compound  symmetry  system  theory  result
Al<sub>2</sub>GaIn<sub>3</sub>Sb<sub>6</sub>  Cm  Cm ordered phase, 67% dissimilar pairs  HSE06  calculated density 5.185 g cm⁻³; mean nearest-neighbour (NN) spacing 2.718 Å; a-axis lattice constant 15.57 Å; cell parameter along the b axis 8.967 Å; c-axis lattice parameter 13.45 Å; β angle of the conventional unit cell 125.2 °
Pd<sub>6</sub>ZrLa  P4/mmm  -  MACE-MPA-0 (machine-learned potential)  C<sub>44</sub> 60.74 GPa; ν<sub>H</sub> 0.322; longitudinal sound speed in the polycrystalline material 4.745 km s⁻¹; S-wave velocity of the polycrystalline material 2.432 km s⁻¹; Debye temperature from elastic wave velocities 311.1 K